First-principles data

Within r2SCAN+rVV10, Sb4As3 (R-3m, #166) is found to have a volume of 26.7 Å³/atom.
Sc2FeCo2 (Immm, #71) was studied in DFT (r2SCAN), where its volume equals 15.5 Å³/atom.